Computed values

crystal & space group & system & functional & remark & result & experiment \\
\hline
Sc2SnN & R-3m & (11-20) surface, 8.2 Å film & r²SCAN & - & E$_{surf}$ 1.49 J/m2 & - \\
Ca$_{2}$Co$_{2}$GeN & Immm, #71 & - & mBEEF & - & D(E) averaged from about 0.4 eV below to about 0.4 eV above E$_{F}$ 0.502 states/eV per atom & - \\
Rb$_{5}$ClI$_{4}$(001) slab & Immm, #71 & d$_{slab}$ = 12.7 Å & r²SCAN & - & EA 1.25 eV & - \\
alpha-TeO$_{2}$(101) slab & P4$_{1}$2$_{1}$2, #92 & d$_{slab}$ = 12.2 Å & r²SCAN & - & EA 3.29 eV & - \\
YRhZn4 & F-43m & - & PBEsol+DMFT & - & largest paramagnetic-state d-shell local moment at long times 0.008 μ_B; maximum equal-time d-shell moment 1.124 μ_B & - \\
La3AuGa3Ge2 & P-62m & - & r2SCAN+D3(BJ)-ATM+SOC & doubtful: it includes the strain energy of another functional's geometry & formation enthalpy -0.76 eV per atom & - \\
Ba3Ag5 & - & (110) film, about 9 Å thick, with La for the outermost Ba & HSE06 & - & calculated electronic band gap 0.00 eV & - \\
Pt$_{3}$Au & Pmmm, #47 & neutral Au on the Pt site (next to 2 Au and 10 Pt), supercell of 32 atoms & PBEsol & - & D(E) averaged from about 0.4 eV below to about 0.4 eV above E$_{F}$ 1.180 states/eV per atom & - \\
SnI$_{2}$O$_{6}$F$_{2}$ & P2$_{1}$, #4 & neutral I-site vacancy (site 2 of 2), supercell of 44 atoms & SOGGA & - & total magnetic moment per cell 1.001 μ_B; highest spin magnetic moment among all atomic sites 0.353 μ_B & - \\
Ta$_{2}$Mo$_{9}$ & P$\bar{1}$, #2 & Hf substituting for Ta, 1 of 6 replaced & PBEsol & - & D(E) averaged from about 0.4 eV below to about 0.4 eV above E$_{F}$ 0.511 states/eV per atom & - \\
Ag$_{3}$SiTe$_{4}$ & I$\bar{4}$2m, #121 & Ga substituting for Si, 1 of 5 replaced & LDA & - & D(E) averaged from about 0.4 eV below to about 0.4 eV above E$_{F}$ 0.504 states/eV per atom & - \\
Mg8PdAu2 & Immm & - & HSE06 & - & D(E) averaged from about 0.4 eV below to about 0.4 eV above E$_{F}$ 0.291 states/eV per atom & - \\
Ni2Cu2Al3 & R3m & - & PET-OMat-S (machine-learned potential) & - & atomic volume 13.0 Å³ per atom & - \\
K$_{3}$InBr$_{4}$ & I4/mmm, #139 & - & HSE03 & - & calculated smallest valence-to-conduction band gap at the same k-point 3.024 eV; hole effective mass (harmonic mean over directions) 0.431 m_0 & - \\
IrPt$_{2}$(10$\bar{1}$0) slab & P$\bar{3}$m1, #164 & d$_{slab}$ = 16.7 Å & r2SCAN+SOC & - & calculated electronic band gap 0.00 eV & - \\
Cu$_{2}$GeSeTe$_{2}$(100) slab & Imm2, #44 & d$_{slab}$ = 6.4 Å & HSE06 & doubtful: it includes the strain energy of another functional's geometry & E$_{surf}$ 0.30 J/m2 & - \\
CoPt$_{2}$Ni$_{4}$ & - & (100) film, ~8 Å thick, indexed on the ordered crystal's axes, outermost Pt replaced by Au & PBEsol & - & vacuum work function 5.10 eV & - \\
Cu$_{4}$Zn$_{2}$Ge$_{2}$S$_{4}$Te$_{3}$Se & P1, #1 & - & PBEsol & - & formation enthalpy -0.31 eV per atom & - \\
PdCu2Se4 & Imma & - & HSE06 & - & D(E) averaged from about 0.4 eV below to about 0.4 eV above E$_{F}$ 0.452 states/eV per atom & - \\
InSb$_{3}$S$_{6}$ & P2$_{1}$/m, #11 & - & r2SCAN+D3(BJ) & doubtful: it includes the strain energy of another functional's geometry & formation enthalpy -0.37 eV per atom & - \\
CaCuO$_{2}$ & Cmcm, #63 & - & LDA & doubtful: the k-points may have missed a band edge, or a crossing of bands & D(E) averaged from about 0.4 eV below to about 0.4 eV above E$_{F}$ 0.173 states/eV per atom & - \\
YScCu(110) slab & I4mm, #107 & d$_{slab}$ = 14.1 Å & BLYP & - & vacuum work function 2.75 eV & - \\
FeNi$_{5}$(110) slab & Pmmm, #47 & d$_{slab}$ = 4.0 Å & PBEsol & - & D(E) averaged from about 0.2 eV below to about 0.2 eV above E$_{F}$ 1.422 states/eV per atom; spin polarisation in the vicinity of the Fermi level -68.88 %; highest spin magnetic moment among all atomic sites 2.846 μ_B & - \\
ScGe2 & Cmcm & As substituting for Ge (next to 2 Ge and 6 Sc), 1 in 36 & AM05 & doubtful & D(E) averaged from about 0.4 eV below to about 0.4 eV above E$_{F}$ 0.385 states/eV per atom & - \\
chalcopyrite CdGeP2 & I-42d & - & LDA & - & calculated widest DOS gap near the Fermi level E$_{F}$ 0.636 eV; calculated E$_{gap}$ (HOMO-LUMO) 0.636 eV & band gap = 1.8 eV \\
Ga$_{10}$Al$_{6}$PSe$_{13}$S$_{2}$ & P3m1, #156 & long dopant–dopant distance & B3LYP & doubtful: the moment doesn't fit the electron count, so bands are partly filled on this k-mesh & calculated widest DOS gap near the Fermi level E$_{F}$ 0.497 eV; calculated E$_{gap}$ (HOMO-LUMO) 0.000 eV; total magnetic moment per cell 1.5 μ_B; highest spin magnetic moment among all atomic sites 0.255 μ_B & - \\
Heusler TiPd$_{2}$Al(110) slab & - & d$_{slab}$ = 19.7 Å & HSE06 & - & calculated electronic band gap 0.00 eV & - \\
SrIn2SnO6 & R3 & Rb substituting for Sr, 1 in 4 & r²SCAN & - & ΔE$_{sub}$ 5.63 eV & - \\
InAl$_{4}$PSb$_{4}$(100) slab & I$\bar{4}$, #82 & d$_{slab}$ = 19.2 Å & PBEsol & - & EA 4.29 eV & - \\
Zn2PSb3 & Cmc21 & - & PET-OMAD-S (machine-learned potential) & - & atomic volume 26.8 Å³ per atom & - \\
Ni & Fm$\bar{3}$m, #225 & Nb at a substitutional site, 1 of 27 replaced & HSE12s & doubtful: the cells may be in different spin or electronic states, so their differences needn't come from the stated change & D(E) averaged from about 0.4 eV below to about 0.4 eV above E$_{F}$ 0.287 states/eV per atom; spin polarisation in the vicinity of the Fermi level -20.31 %; total magnetic moment per cell 23.63 μ_B; highest spin magnetic moment among all atomic sites 1.235 μ_B & - \\
Pd2Cu2Sn & C2/m & - & PBEsol & - & D(E) averaged from about 0.4 eV below to about 0.4 eV above E$_{F}$ 0.376 states/eV per atom & - \\